* bare Au(111), ordered monolayer of the alcohol C8H18O (R-OH → RO* + ½ H2, R = octyl), 3.92 molecules per nm², 2 per cell: optB88-vdW on rev-vdW-DF2 geometries (remark: this kind of calculation missed its lab check; such changes were mostly too negative; noisy by about 0.05 eV; without the herringbone reconstruction) change in work function after coating (Δφ) -0.72 eV
* bare wurtzite ZnO(10-10), reaction NH3 → NH2* + H* (dissociative adsorption), calculated in a cell of 1.34 square nanometers: transition-state theory on HSE06-D3(BJ)//r²SCAN+rVV10 (remark: r2SCAN+rVV10 missed its lab check on barriers) log_10 k(100 °C) for barrier crossing by the adsorbed reactant (k in s⁻¹) 3.0, log_10 k(200 °C) for barrier crossing by the adsorbed reactant (k in s⁻¹) 5.2, log_10 k(300 °C) for barrier crossing by the adsorbed reactant (k in s⁻¹) 6.5, log_10 k(400 °C) for barrier crossing by the adsorbed reactant (k in s⁻¹) 7.5
* Y substituting for Hf in a Mo(110)/monoclinic HfO2(010)/Mo(110) stack, 2.6 angstrom from the electrode's outer atomic plane at interface no. 1, bonding partners 1 Mo and 5 O, 9.4×10¹³ per square centimetre: r2SCAN (remark: one site in one model; not checked against measurements) defect formation energy at the electrode's E_F, with hcp Y and hcp Hf as reservoirs -0.45 eV
* β-Ga2O3 [C2/m], Hf on Ga's site next to a vacancy of Ga, on the Ga site with 4 O neighbours at a mean 1.84 Å and the Ga site with 4 O neighbours at a mean 1.84 Å, net spin 2 μB at charge +2 and 1 μB at charge +1: HSE06 + one-dimensional multiphonon theory (remark: one charge is never the lowest (negative U); the pair isn't bound at some charges; the carrier changes its orbital on the way; one vibration describes it poorly; the host also self-traps holes; from an extrapolated curve; other routes probably dominate; the repulsion is overstated; such values missed their lab check badly, and real capture can be far faster) direct multiphonon hole capture cross-section at room temperature, charge state +1 3.6e-21 cm², direct multiphonon hole capture cross-section at 150 K, charge state +1 1e-22 cm², direct multiphonon hole capture cross-section at 450 K, charge state +1 1.9e-20 cm², hole capture coefficient C_p at room temperature by direct multiphonon capture, initial charge state +1 2.2e-14 cm³/s, activation energy of the hole capture cross section near 300 K for charge state +1 0.12 eV
* homogeneous gas-phase protolytic reaction between TiBr2I2 and HI producing TiBrI3 and HBr: ωB97X-D3(BJ) ΔS of reaction at 1 bar and 298 K -5.7 J/(mol K), ΔZPE_rxn 1.3 kJ/mol
* Rh(acac)(CO)2 surface species (acac = 2,4-pentanedionate) on (100)-oriented Rh, acac: acetylacetonate: r²SCAN+rVV10//rev-vdW-DF2 (remark: the same calculation in rev-vdW-DF2 missed its lab check on binding energies) harmonic Gibbs free energy of adsorption at 10 Pa and 200 °C -3.37 eV, harmonic Gibbs free energy of adsorption at 10 Pa and 300 °C -3.04 eV, harmonic Gibbs free energy of adsorption at 10 Pa and 400 °C -2.72 eV
* bixbyite yttrium oxide, Hf substitutional on Y, Y site with O coordination number 6 and average bond distance 2.28 Å, supercell moment 1 μB for charge 0, 0 μB for charge -1, metastable atomic arrangement for charge 0: r²SCAN + one-dimensional multiphonon theory with HSE06 coupling (remark: such values missed their lab check badly, and real capture can be far faster) direct non-radiative multiphonon capture cross-section for electrons at room temperature, defect initially in charge state 0 1.3e-17 cm²
* Ti2AlN [P63/mmc], Cl trapped at a vacancy of Al, Cl next to 3 Ti, including the vacancy's formation, Cl taken from HCl with release of H2, removed Al referred to the pure element: RPBE on rescaled r²SCAN geometries (remark: not checked against measurements) solution energy without ZPE correction 2.65 eV, energy of dissolution (r2SCAN ZPVE included) 2.65 eV
* an extra Zn atom in hydrogenated amorphous silicon, with 10% H, charge +2, Fermi level at mid-gap, mean over cells' lowest sites: r2SCAN (remark: not checked against measurements; a learned potential made the glass; charge or spin leaves the guest in some cells; the glass settled further in some cells) E_sol (ref. bulk Zn) 0.87 eV, solution energy with a gas-phase Zn atom as reference -0.60 eV
* rutile TiO2 with 1 Ti replaced by Ga and 1 by Sb in a supercell of 16 formula units, putative ground state (lowest found), stress-free, Fmm2, axes of the ideal rutile cell, a ≤ b: LDA (remark: the same calculation in PBEsol on the r2SCAN+rVV10 structure missed its lab check) optical dielectric constant along the a axis 6.87, ε_∞ along b 6.87, c-axis electronic dielectric constant 8.17
* bare GaAs(110) surface, Cl atom (in Cl3Ti; bonded to Ti; one of 3 alike) of the adsorbed product of the step TiCl4 → TiCl3* + Cl*, coverage = 0.74/nm2: PBEsol ΔSCF on r²SCAN+rVV10 geometries (remark: not checked against measurements; the product may have lower forms; less sure, as electrons probably drifted into a level that the hole pulls down) Cl 2p3/2 BE shift (reference: Cl attached to Ti in TiCl4 vapor) -1.74 eV
* Al2SbAs [P-4m2], I substitutional on Sb, chemically ordered alloy: r²SCAN+rVV10 unpaired-spin count for q = +2 0.0, unpaired-spin count for q = +1 1, unpaired-spin count for q = 0 0.0, μ_I in the PAW sphere at defect charge state q = +1 0.00 μ_B